DFT results

When SrLiAs (P-6m2) is calculated with r2SCAN, the calculated E$_g$ is 1.02 eV.